First-principles data

Within PET-OMat-S (machine-learned potential), the point defect V_Zr^{0} in TaZrC2 (P4/mmm, tetragonal) (relative to the pure elements, supercell of 32 atoms) is found to have a defect formation energy of 6.26 eV.